First-principles data

compound; symmetry; system; theory; local magnetic moment on the Co atom in charge state -2, within its PAW sphere [μ_B]; local magnetic moment on the Co atom in charge state -3, within its PAW sphere [μ_B]
HfZrO4; P-1; Co on Zr's site, an ordered alloy; r2SCAN meta-GGA; 2.69; 2.03